Calculated properties

With GFN1-xTB (tight binding), we obtain for MgZnGa4O8 (magnesium zinc gallium oxide) (#216) a shear modulus (Hill average) of 37.76 GPa, a Young's modulus (Hill average) of 100.2 GPa, a highest zone-centre vibration of the computed cell of 522.5 cm⁻¹, a Poisson's ratio (Hill average) of 0.327, a longitudinal speed of sound in a polycrystal of 5.312 km/s and a transverse speed of sound in a polycrystal of 2.695 km/s. Calculations on Ba2Au (P-3m1) (+3% shear strain between [11-20] and [0001]) with DFT-HSE06 (remark: without LO-TO splitting) yield a highest zone-center phonon frequency of 82 cm⁻¹. With HSE12, we obtain for intermetallic ScZrRh6 (#123) a density of states within about 0.2 eV of the Fermi level of 0.579 states/eV per atom. Calculations on NbHfCN (#109) with DFT-r2SCAN yield a density of states within about 0.2 eV of the Fermi level of 0.280 states/eV per atom. With DFT-PBEsol, we obtain for ordered Fe2Sb0.5As0.5 (#74) a density of states within about 0.4 eV of the Fermi level of 0.971 states/eV per atom, a spin polarisation near the Fermi level of -23.97 %, a highest zone-centre vibration of the computed cell of 294.4 cm⁻¹, a largest spin moment on one atom of 2.535 μB and an energy of mixing from Fe2As and Fe2Sb in the P4/nmm structure of 63.61 meV/atom. Calculations on intermetallic Pd3In (#221) with DFT-r2SCAN yield a density of states within about 0.2 eV of the Fermi level of 0.738 states/eV per atom, a Drude plasma energy (mean over directions) of 5.406 eV and a resistivity times mean free path, ρλ (mean over directions) of 9.966 10⁻¹⁶ Ω m². Calculations on ZrTiCl5F (I4mm) with DFT-r2SCAN (remark: not the ground state) yield a formation energy of -2.2 eV per atom. With DFT-r2SCAN, we obtain for ZnWF6 (R-3) a density of states within about 0.2 eV of the Fermi level of 1.746 states/eV per atom. With DFT-HSE06, we obtain for ordered Nb3Mo1.5W0.5 (#38) a theoretical band gap of 0.0 eV. With PET-OMat-S+D3(BJ) (machine-learned potential), we obtain for Mg2BaP2O8 (#148) an elastic constant C44 of 52.90 GPa, a Poisson's ratio (Hill average) of 0.207, a longitudinal speed of sound in a polycrystal of 6.291 km/s, a transverse speed of sound in a polycrystal of 3.823 km/s and an elastic Debye temperature of 546.9 K. Calculations on intermetallic Ta4CuNi2 (#65) with SevenNet-l3i5 (machine-learned potential) yield a bulk modulus of 218 GPa. Calculations on intermetallic LaIrCuZn (#160) with DFT-r2SCAN yield a volume of 20 Å³ per atom.